Computed values

With rev-vdW-DF2, we obtain for fluorine in I-43m (remark: doubtful) a directionally averaged hole effective mass (harmonic mean) of 5.699 m_0.
Calculations on Zn8Sn in I4/mmm with optB88-vdW yield a D(E) averaged from about 0.2 eV below to about 0.2 eV above E_F of 0.285 states/eV per atom.
With PBEsol, we obtain for WTiTa2N2 in P2_1/m a V/N of 12.3 A^3/atom.
With SevenNet-0 (machine-learned potential), we obtain for Co6NiTi in P4/mmm (33% unlike-species pairs, P4/mmm ordering) a V/N of 11.3 A^3/atom.